According to DD-RSH-CAM, as a correction to r²SCAN, a Na$_{2}$SnTeO$_{6}$(001) slab in P2$_{1}$/c (remark: about 0.4 eV more on a face of like energy) has an electron affinity χ calculated with DD-RSH-CAM of 3.62 eV and an ionisation potential of the most stable crystal face calculated with DD-RSH-CAM of 8.14 eV.